Calculated properties

Ge6SiO8 (F-43m, #216), constrained to the Sn6SiO8 lattice
functional: DFT (r2SCAN)
lowest zone-centre optic mode frequency (negative when imaginary): -164.8 1/cm